clean Mo(110), ordered monolayer of the phosphonic acid C6H7O3P (R-PO(OH)2 → RPO3H* + ½ H2, R = phenyl)
functional: rev-vdW-DF2
remark: not checked against measurements; a small difference, which magnifies errors
energy change per molecule added on taking the packing density from 3.58 to 4.09 per nm² (negative if energy is released): -3.4 eV
energy change per molecule added on taking the packing density from 4.09 to 4.77 per nm² (negative if energy is released): -4.2 eV